Computed values

According to r²SCAN, KSr3UO6 (space group R-3c) (remark: the magnetic order is undecided) has a net magnetic moment of 0.00 μB/atom.